compound  space group  case  theory  result
ThOs2Si2  I4/mmm  uniaxial strain ∥ [001]: +3%  DFT-LDA  N(E) within ~0.2 eV of E_F 0.558 states/eV per atom
PdFePt3Ni3  P-4m2  -  r²SCAN  N(E) within ~0.2 eV of E_F 0.694 states/eV per atom; spin polarization near E_F -52.84 %; maximum local spin moment 3.327 Bohr magnetons
Nb2S3Se  -  2D slab, +2.4% in-plane biaxial strain  GGA-PBE  N(E) within ~0.2 eV of E_F 0.905 states/eV per atom; energy relative to the unstrained structure 15.27 meV/atom; average in-plane stress (tensile positive) 2.919 N/m
Hg2PBr  R3m  (0001) plane strained biaxially by -1.5%  PBE+D3(BJ)  N(E) within ~0.2 eV of E_F 0.143 states/eV per atom; energy relative to the unstrained structure 4.154 meV/atom; mean in-plane stress (negative in compression) -1.504 GPa
TaSnSe4  P-3m1  -  r²SCAN+rVV10  N(E) within ~0.2 eV of E_F 0.350 states/eV per atom
Ga2S2Se  P-3m1  P = 1 GPa  r²SCAN  N(E) within ~0.2 eV of E_F 0.320 states/eV per atom
HfZrCN  P3m1  uniaxial strain ∥ [1-100]: +2.4%  optB88-vdW  N(E) within ~0.2 eV of E_F 0.321 states/eV per atom; average v_F 5.036 10⁵ m/s; energy relative to the unstrained structure 8.708 meV/atom; applied uniaxial stress (σ > 0 for tension) 9.385 GPa
MoRh  Cmmm  at the lattice parameters of MoAg  r²SCAN  N(E) within ~0.2 eV of E_F 1.441 states/eV per atom; average v_F 3.912 10⁵ m/s